Calculations on a surface Ru atom (bonded to 9 Ru, and to C and Cr of the adsorbate; level with the adsorbate-free surface's top heavy atom) beside reacted Cr(CO)6 (split into C4CrO4 (on Ru) and 2 × CO (on Ru)) on bare Ru(0001) (coverage 0.99 per nm²) with r2SCAN+rVV10 (remark: other products may be lower) yield a shortest bond length Ru-Ru of 2.59 Å, a longest bond length Ru-Ru of 2.72 Å, a bond length Ru-C (to the adsorbate) of 2.23 Å and a bond length Ru-Cr (to the adsorbate) of 2.38 Å.